Simulation summary

We ran PBE on Pb3 Se2 Sn2 Te3 [I4mm] (-3% uniaxial strain along [110]) and found that its mean transverse strain is 0.431 %.

When Ga2 Ge1 Te4 [R$\bar{3}$m] (+3% uniaxial strain along [0001]) is calculated with rev-vdW-DF2, the mean transverse strain is -0.512 %.

When Al1 Zr1 [P4/mmm] (+1.6% uniaxial strain along [001]) is calculated with r2SCAN, the mean transverse strain is -0.527 %.

We ran PBE on Ge4 Na2 Ni3 Pd3 [P6/mmm] (-1% uniaxial strain along [0001]) and found that its mean transverse strain is 0.528 %.

We ran PBEsol on wurtzite cadmium(II) selenide [P6$_{3}$mc] (-2% uniaxial strain along [0001]) and found that its mean transverse strain is 0.651 %.

We ran PBEsol on MgInAlO4 [R3m] (-2.4% uniaxial strain along [0001]) and found that its mean transverse strain is 0.747 %.

When Cd1 In1 O4 Sc1 [R3m] (+1.5% uniaxial strain along [0001]) is calculated with PBE, the mean transverse strain is -0.379 %.

We ran PBEsol on TiTaC2 [R-3m] (+1.6% uniaxial strain along [1-100]) and found that its mean transverse strain is -0.357 %.

When Al1 C1 Cr1 Ti1 [P3m1] (+1.5% uniaxial strain along [0001]) is calculated with PBEsol, the mean transverse strain is -0.312 %.

We ran PBEsol on Li2TaNbO6 [R3] (+1.5% uniaxial strain along [1-100]) and found that its mean transverse strain is -0.310 %.

We ran PBEsol on NiZnTi2O6 [R3] (-2% uniaxial strain along [1-100]) and found that its mean transverse strain is 0.713 %.

We ran PBE on gray antimony (Sb) (+0.5% uniaxial strain along [11-20]) and found that its mean transverse strain is -0.170 %.

We ran PBEsol on Cd1 Fe1 O1 S1 [R3m] (-1.5% uniaxial strain along [0001]) and found that its mean transverse strain is 0.758 %.

We ran PBE on Co3 Fe2 Ni2 [I4mm] (+3.6% uniaxial strain along [110]) and found that its mean transverse strain is -1.406 %.

When N6 Nb1 Ta5 [P$\bar{6}$] (+2.4% uniaxial strain along [11-20]) is calculated with PBEsol, the mean transverse strain is -0.588 %.

When Fe1 Ni1 [P$\bar{6}$m2] (-2.4% uniaxial strain along [1-100]) is calculated with PBEsol, the mean transverse strain is 0.807 %.